Calculated properties

Q: What does r²SCAN-D4//ωB97X-D3(BJ) give for the gas-phase protolysis Ga(CH3)F2 + HF → GaF3 + CH4?
A: The ΔrH(298 K) is -61.1 kJ mol⁻¹.

Task: estimate the optB86b-vdW on r²SCAN geometries result for a silicon-for-oxygen substitution (Si_O) in IrO2 (space group #136) (rich limits set by the pure elements or spontaneous vacancies, ignoring other compounds) (remark: not checked against measurements).
Answer: heat of solution of bulk silicon at the Ir-rich limit 2.12 eV and heat of solution of bulk silicon at the O-rich limit 3.54 eV

Task: estimate the binary-encounter-Bethe (BEB) theory on Hartree-Fock orbitals with an ωB97M-V threshold result for gaseous Rh(SiH3)(CO)3 (name: tricarbonyl(silyl)rhodium) (remark: not checked against measurements).
Answer: 10 eV total electron ionisation (EI) cross-section 0.249 Å²

Task: estimate the PBEsol ΔSCF on r²SCAN+rVV10 geometries result for a surface Zr atom (bonded to 6 O, and to N of the adsorbate; 1.5 Å below the adsorbate-free surface's top heavy atom) beside intact adsorbed NEt3 on hydroxylated monoclinic ZrO2(-111), with 4.5 bridging OH per nm² (coverage 0.75 per nm²) (remark: its lab check passed, but had no case like this; less sure for a transition metal in a compound).
Answer: Zr 3d5/2 core-level shift with respect to the substrate line -0.15 eV

Task: estimate the harmonic transition-state theory on RPBE//rev-vdW-DF2 result for Rh(acac)(CO)2* → Rh(CO)2* + acac* on Rh(211) with 7.9 O per nm² preadsorbed (1.78 nm² cell, acac: acetylacetonate) (remark: the surface itself rearranges; DFT didn't follow the whole path; may be too fast, as any rise to the separated fragments isn't counted).
Answer: decadic logarithm of the reactive sticking coefficient at 300 °C in the absence of blocking by the layer -21.0

Q: What does RPBE//r²SCAN+rVV10 give for the etch step (*N)2(*NH)HfF + HF(g) + H2O(g) → (*N)2HfF2···*NH2 + H2O(g) (HF adding across the Hf-N back bond (to *NH), with H2O as the proton's relay; Hf in place of the reacting Si atom; the site also has a dative bond to *NH) on NH2/NH-terminated β-Si3N4(0001) (6.0 NH2/nm², 6.0 NH/nm²) (1.50 nm² cell) (remark: r2SCAN+rVV10 missed its lab check on barriers)?
A: The energy barrier from the adsorbed reactants to the transition state is 0.69 eV and the reverse barrier height (from an intermediate state) is 1.05 eV.

Q: What does r²SCAN+rVV10//rev-vdW-DF2 give for the reaction ZrCpCl3(g) + Si2H6(g) → ZrSi2(s) + CpH(g) + H2(g) + 3 HCl(g) (remark: this method missed its lab check, putting depositions too far uphill)?
A: The electronic energy change of the reaction, ΔE is 3.46 eV, the Gibbs reaction energy at 200 °C, all gases at 1 bar each is 1.79 eV, the Gibbs reaction energy at 300 °C, all gases at 1 bar each is 1.45 eV and the Gibbs reaction energy at 400 °C, all gases at 1 bar each is 1.12 eV.

Q: What does binary-encounter-Bethe (BEB) theory on Hartree-Fock orbitals with an ωB97M-V threshold give for gaseous BMe2(hfac) (name: (hexafluoroacetylacetonato)dimethylborane) (remark: not checked against measurements)?
A: The 10 eV total electron ionisation (EI) cross-section is 0.0182 Å², the 12 eV total electron ionisation (EI) cross-section is 0.253 Å², the 15 eV total electron ionisation (EI) cross-section is 1.05 Å², the 20 eV total electron ionisation (EI) cross-section is 3.85 Å², the 30 eV total electron ionisation (EI) cross-section is 10.4 Å² and the 50 eV total electron ionisation (EI) cross-section is 17.8 Å².

Q: What does r²SCAN ΔSCF on r²SCAN+rVV10 geometries give for a Si atom (bonded to 2 H and 2 Cl, and to O of the surface) of intact adsorbed SiH2Cl2 on OH/H2O-terminated AlN(0001) (3:1, one adsorbate on each top Al atom) (coverage 1.00 per nm²) (remark: not checked against measurements; the slab has an unscreened polarization field; the surface is metastable, as it has a lower form; at best metastable, as a reacted form is lower; a bond of the surface opens)?
A: The ΔBE(Si 2p3/2) vs. Si bonded to 2 H and 2 Cl in SiH2Cl2(g) is -2.47 eV, the Si 2p3/2 core-level shift in the initial-state approximation, referenced to Si with 2 H and 2 Cl bonded neighbours in gaseous SiH2Cl2 is -1.16 eV and the final-state component of the Si 2p3/2 CLS vs Si bonded to 2 H and 2 Cl in SiH2Cl2(g) is -1.31 eV.

Task: estimate the vdW-DF2 result for CF4 adsorbed on bare Ni(111) (coverage 1.20 per nm², intact) (remark: the same calculation in r2SCAN+rVV10 missed its lab check).
Answer: electronic adsorption energy ΔE_ads, exothermic negative -0.17 eV

Task: estimate the HSE06 on r²SCAN geometries result for a Zn atom (bonded to 4 O; 3.91 Å from the defect) at an O vacancy holding one H (charge +1; as H on metal; the missing O was bonded to 2 Ga and 1 Zn; nearest metals Ga at 1.8 Å, Zn at 2.0 Å, Ga at 2.8 Å, Ga at 3.5 Å and Ga at 3.6 Å) in amorphous GaZnO_x (Ga/Zn = 1/1) (remark: such values missed their lab check; a learned potential made the glass; the sign means little, as η is near 1).
Answer: ⁶⁷Zn quadrupole coupling constant (C_Q) -16.8 MHz

Task: estimate the PBEsol on HSE06 geometries result for a vacancy of O next to interstitial H in ZrSiO4 (space group I41/amd) (charge -2, spin 1/2, about C1 symmetry).
Answer: total spin-up minus spin-down population of the H atoms 0.10 electrons, total spin-up minus spin-down population of the O atoms 0.22 electrons, total spin-up minus spin-down population of the Si atoms 0.08 electrons and total spin-up minus spin-down population of the Zr atoms 0.60 electrons

Q: What does RPBE//r²SCAN+rVV10 give for the removal of one surface atom as LaF3(g) on rearranged form of fluorinated hexagonal La2O3(0001), with F, after adsorbing 0.8 HF per nm² (1.20 nm² cell) (remark: not checked against measurements; a rebuilt layer, which a real surface needn't reach; an upper bound)?
A: The energy cost of removal at the easiest site found, with any ligands abstracted from the surface is 3.66 eV.

Task: estimate the LAK with a full core hole on r²SCAN geometries result for an O atom (neighbours Ga at 1.96 Å (which has 5 O), Zn at 1.97 Å (4 O), Zn at 2.04 Å (5 O), In at 2.32 Å (6 O)) in amorphous multicomponent oxide with In, Ga and Zn cations in a mole ratio of 3:2:1 (defect-free, quenched sample 3, 1 eV broadening, energy scale calibrated to ZnO's measured peak) (remark: not checked against measurements; a learned potential made the glass).
Answer: maximum cross-section σ_max of the 1st of 3 O K-edge absorption peaks 0.85 Mb, X-ray absorption cross-section σ at the 2nd of 3 O K-edge peaks 0.92 Mb and photoabsorption cross-section σ at the 3rd of 3 O K-edge peaks 0.39 Mb

Task: estimate the HSE06 ΔSCF on r²SCAN+rVV10 geometries result for a C atom (bonded to H, N and C) of intact adsorbed pyridine on bare diamond(100), with symmetric dimers (2×1) (coverage 0.99 per nm²) (remark: not checked against measurements).
Answer: core-level C 1s binding-energy shift relative to C bonded to H, N and C in gaseous pyridine -0.27 eV

Task: estimate the hybrid DFT (HSE06) result for a hydrogen–gallium defect pair (H_i–Ga_Mg) in periclase (MgO) (charge +1, spin 1/2, about C4v symmetry, nucleus: O with 1 Ga at 1.85 Å and 5 Mg at 2.11 to 2.17 Å, 3.55 Å from the atom with the most spin) (remark: this charge is never the stable one).
Answer: p-orbital spin population in the atom's PAW sphere 0.004 electrons

Task: estimate the CCSD(T)//ωB97X-D3(BJ) result for the gas-phase dissociative electron attachment e⁻ + SiCpMe3 → SiMe3 + Cp⁻ (remark: not checked against measurements).
Answer: thermochemical threshold Eth(0 K) 1.49 eV

Task: estimate the hybrid DFT (HSE06) result for an O atom (bonded to 2 Si at 1.61 to 1.63 Å with an angle of 158°; 2.5 Å from the defect's centre; 0.6 Å into the amorphous Si4O5N2 from the interface) at a regular Si-Si bond with added F (charge +1; 0.9 Å into the Si from the interface) in a stack of Si4O5N2 layer on the (001) surface of silicon (remark: one small model of the interface).
Answer: O IAO charge (ground state) -0.89 e

Q: What does transition-state theory with Eckart tunneling on ωB97M-V//ωB97X-D3(BJ) (ωB97X-V for some structures) give for the gas-phase oxidative addition Ru(C6H6) + HF → RuH(C6H6)F (remark: this method missed its lab check on rates; needs a change of spin, so may be far slower; may be far slower at low pressure; a path in another spin may be far faster)?
A: The log10 k (k in cm³ molecule⁻¹ s⁻¹, 100 °C, triplet path, high-pressure limit) is -16.0, the log10 k (k in cm³ molecule⁻¹ s⁻¹, 200 °C, triplet path, high-pressure limit) is -14.9, the log10 k (k in cm³ molecule⁻¹ s⁻¹, 300 °C, triplet path, high-pressure limit) is -14.2 and the log10 k (k in cm³ molecule⁻¹ s⁻¹, 400 °C, triplet path, high-pressure limit) is -13.7.

Q: What does rev-vdW-DF2 give for the band of the bend of OH bonded to Si (3 modes per cell) at the reacting site after the step O-H* + Mo(NMe2)4 → O-Mo(NMe2)3* + HNMe2 on Q³ α-cristobalite SiO2(101) surface (4.9 SiOH nm⁻²) (1.6 nm² cell) (remark: not checked against measurements; the product may have lower forms)?
A: The IR band intensity per simulation cell (electric field along the surface normal) is 320 km/mol.

Task: estimate the ωB97M-V/SMD//B3LYP-D4 result for Sn(OH)–OSnOH + H3O⁺(aq) (Sn–O acid hydrolysis, SnO cluster model) (3 further explicit waters, etchant at 1 mol/L, hydrolysis) (remark: this method missed its lab check; includes the metal's uptake of water; the metal may hold too few waters; forms with a further bridge, which can be much lower, were left out).
Answer: Gibbs free energy of association of the separated reactants into the reactant complex at 25 °C -109.7 kJ mol⁻¹ and Gibbs free energy of the product complex relative to the separated reactants at 25 °C -93.8 kJ mol⁻¹

Q: What does ωB97X-D3(BJ) give for gas-phase SiH2Cl2 activation by IrCl(CO)3 through oxidative addition to yield Ir(SiH2Cl)Cl2(CO)3?
A: The molar reaction entropy ΔrS at T = 298 K and p = 1 bar is -168.0 J/(mol K) and the zero-point energy correction to the reaction enthalpy is 2.8 kJ mol⁻¹.

Task: estimate the PBEsol on HSE06 geometries result for a manganese–gallium defect pair (Mn_i–Ga_Si) in c-Si (charge +1, spin 5/2, about C3v symmetry, nucleus: Si with 4 Si at 2.35 to 2.36 Å, 4.48 Å from the atom with the most spin, mean of 6 alike).
Answer: Voronoi spin population of the atom 0.012 electrons

Q: What does DD-r²SCAN + one-dimensional multiphonon theory with HSE06 coupling give for an oxygen-for-antimony substitution (O_Sb) in cubic GaSb (net spin 1 μB at charge 0 and 0 μB at charge -1, in a metastable form at charge -1) (remark: one charge is never the lowest (negative U); from an extrapolated curve; such values missed their lab check badly, and real capture can be far faster)?
A: The direct non-radiative multiphonon capture cross-section for holes at 300 K, defect initially in charge state -1 is 7.5e-15 cm².

Q: What does RPBE on rescaled rev-vdW-DF2 geometries give for the Ga_Ti defect 0.8 Å beneath the Si/Ti-terminated (210) surface of TiSi (axes b < c < a) (remark: the same calculation in rev-vdW-DF2 missed its lab check on pure metals)?
A: The substitutional incorporation energy (Ga source: gaseous GaH3 minus 3/2 H2, Ti sink: crystalline Ti) is 0.98 eV and the seg. energy (ref. like site at depth 5.1 Å, negative favors this site) is -1.31 eV.

Task: estimate the DFT (r2SCAN) result for a Zn atom (bonded to 4 O; 3.21 Å from the defect) at an O vacancy with one H 3.5 Å away (charge -1; as H on metal; the missing O was bonded to 3 In and 1 Zn; the metals nearest to the vacant site are Zn at 1.5 Å, Zn at 1.7 Å, Zn at 1.8 Å, Zn at 2.4 Å and Zn at 3.2 Å) in InGaZnO4 (amorphous) (remark: such values missed their lab check; a learned potential made the glass; metals trap two of the electrons, and in HSE06 such forms are almost never as stable as charge +1; includes a lasting rearrangement of the glass).
Answer: ⁶⁷Zn quadrupole coupling constant (C_Q) 21.0 MHz and electric field gradient asymmetry parameter 0.37

Task: estimate the hybrid DFT (HSE06) result for a titanium–tin defect pair (Ti_Hf–Sn_Hf) in monoclinic HfO2 (space group #14) (charge +1, spin 1/2, about C1 symmetry, nucleus: O with 3 Hf at 2.15 to 2.24 Å and 1 Ti at 2.24 Å, 2.83 Å from the atom with the most spin).
Answer: a_iso(¹⁷O) -4.19 MHz, ¹⁷O dipolar hyperfine coupling T (A∥ = a_iso + 2T) -3.58 MHz, nuclear quadrupole coupling constant of ¹⁷O -1.67 MHz, asymmetry parameter η 0.57, Voronoi spin population of the atom 0.018 electrons and local s-channel spin population (PAW-sphere projection) 0.001 electrons

Task: estimate the rev-vdW-DF2 result for CH2OH(ads) on Ru(0001) (1.9 CH3C5H4/nm² preadsorbed) (1.59 nm² cell) (remark: this method missed its lab check on clean surfaces; the clean surface's cell may differ in width).
Answer: change in adsorption energy relative to the clean surface (positive = weaker binding) 0.10 eV

Task: estimate the r²SCAN on HSE06 geometries result for a carbon–carbon defect pair (C_O–C_O) in α-Al2O3 (charge 0, spin 1, about C1 symmetry, nucleus: C with 1 C at 1.43 Å and 3 Al at 1.97 to 2.05 Å, part of the defect, 1.43 Å from the atom with the most spin).
Answer: Voronoi spin population of the atom 0.595 electrons

Q: What does r²SCAN + Landauer transport give for Ta substituting for Ti at the (131) twin boundary in C54 TiSi2 (2.74 solute atoms per nm², with a the shortest axis and c the longest) (remark: this method missed its lab check on pure metals' clean boundaries; the solute hardly binds there; the solute's site lies off the boundary plane; may not be converged)?
A: The impurity-induced excess boundary resistance (resistance × area) is 0.11 fΩ m², the AR is 2.06 fΩ m², the average electron reflection coefficient is 56.2 % and the Landauer–Büttiker conductance per unit area is 0.2732 ×10¹⁵ S/m².

Q: What does HISS give for indium vacancy with 3 incorporated hydrogen atoms near the interface of amorphous HfO2 on amorphous In2O3 (3.0 Å into the amorphous In2O3 from interface 1) (remark: one site in one model; a metastable level in HSE06; the same calculation in HSE06 missed its lab check)?
A: The (+3/+2) charge transition level above the a-In2O3 VBM is 1.09 eV and the (+1/0) charge transition level above the a-In2O3 VBM is 1.10 eV.

Q: What does transition-state theory on r²SCAN+rVV10 give for the reaction Hf-N + H2 → Hf-H + H-N of one molecule with one Hf-N bond in amorphous phase of Hf2Si2O5N2 (at one 2.22 Å bond picked as typical, with the attacked Hf bonded to 3 O and 4 N, and the leaving N to 4 Hf at angles of 94°, 112° and 113° to the bond) (remark: not checked against measurements; a learned potential made the glass; other bonds change too; may be several orders of magnitude too high; the search is unsure in glasses with a metal; the attacked bond doesn't fully break; no tunnelling or back reaction)?
A: The log10 of the first-order rate constant in s⁻¹ at 25 °C for a molecule adjacent to the bond is -22.5.